Calculated properties

Compound	Space group	Functional	G-modulus [GPa]	Modulus of elasticity [GPa]
Li₂SiS₃	Cc	r2SCAN+rVV10	18	48
Nd₂BiO₂	I4/mmm	DFT-PBEsol	34	89